Ir2Pt6GeSi7 in Pm; DFT-r2SCAN; unit-cell edge length a: 5.504 angstrom; unit-cell parameter b: 3.615 angstrom; c lattice constant: 12.06 angstrom